* film of RbTbSe₂ (101̄4) (R3̄m) on NbRuSb (110) (F4̄3m): r2SCAN+rVV10 W_sep 0.98 J m-2, shortest interatomic distance across the interface 2.61 Å, interfacial dipole -1.04 eV
* film of CsF (100) (Fm3̄m) on Lu₂SiO₅ (101̄) (C2/c): r2SCAN+rVV10 W_sep 0.56 J m-2, shortest interatomic distance across the interface 2.07 Å, interfacial dipole -2.01 eV
* YPt₃ (111) (Pm3̄m) deposited on InGaO₃ (0001) (P6₃/mmc): r2SCAN+rVV10 with HSE06 band edges (remark: this method failed a lab check: a barrier's change between two metals on one substrate) n-SBH 0.11 eV, p-SBH 3.19 eV
* GaP (110) covered by YPd₃: r2SCAN meta-GGA interface energy per unit area 0.44 J m-2
* film of Ti₅Si₄ (100) (P4₁2₁2) on TiO₂ (110) (P4₂/mnm): r2SCAN+rVV10 shortest interatomic distance across the interface 1.98 Å, interfacial dipole -1.22 eV
* CuAlS₂ (110) (I4̄2d) on CuCl (110) (F4̄3m): r2SCAN+rVV10 (remark: this method missed its lab check) valence band step from CuCl to CuAlS₂ -0.45 eV, conduction band step from CuCl to CuAlS₂ 0.90 eV
* Pm-3m ScPd3(100) on Fd-3m ZnRh2O4(100): r2SCAN+rVV10 with HSE06 band edges (remark: this method failed a lab check: a barrier's change between two metals on one substrate) n-SBH 1.47 eV, p-SBH 1.47 eV
* film of CrO₂ (100) (P4₂/mnm) on BaS (100) (Fm3̄m): r2SCAN+rVV10 (remark: this method failed a lab check: work of separation) W_sep 0.80 J m-2
* P-3m1 Rb2PtC2(10-10) on P42/nmc ZrO2(100): r2SCAN+rVV10 with HSE06 band edges valence band step from ZrO₂ to Rb₂PtC₂ 3.17 eV, conduction band step from ZrO₂ to Rb₂PtC₂ -1.03 eV
* AlAs₁₋ₓSbₓ (x = 0.6875)/In₀.₀₆₂₅Al₀.₆₈₇₅Ga₀.₂₅Sb heterostructure on GaSb(001): HSE06 with spin–orbit coupling conduction band step from AlAs₀.₃₁₂₅Sb₀.₆₈₇₅ to In₀.₀₆₂₅Al₀.₆₈₇₅Ga₀.₂₅Sb 0.208 eV, valence band step from In₀.₀₆₂₅Al₀.₆₈₇₅Ga₀.₂₅Sb to AlAs₀.₃₁₂₅Sb₀.₆₈₇₅ -0.275 eV, theoretical Eg(AlAs₀.₃₁₂₅Sb₀.₆₈₇₅) 1.368 eV, theoretical Eg(In₀.₀₆₂₅Al₀.₆₈₇₅Ga₀.₂₅Sb) 1.301 eV
* MgS0.5Se0.5/MgS0.75Se0.0625Te0.1875 on InP(001): HSE06 with spin–orbit coupling conduction band step from MgS₀.₅Se₀.₅ to MgS₀.₇₅Se₀.₀₆₂₅Te₀.₁₈₇₅ 0.038 eV, valence band step from MgS₀.₇₅Se₀.₀₆₂₅Te₀.₁₈₇₅ to MgS₀.₅Se₀.₅ -0.539 eV, theoretical Eg(MgS₀.₅Se₀.₅) 3.788 eV, theoretical Eg(MgS₀.₇₅Se₀.₀₆₂₅Te₀.₁₈₇₅) 3.287 eV
* TiN (001)–AlF₃ (101̄0) interface: r2SCAN+rVV10 (remark: this method failed a lab check: a work of adhesion's change between two substrates) W_sep 0.68 J m-2, work of adhesion (limited to the metal's work of cohesion) 0.68 J m-2, Young's contact angle 128 degrees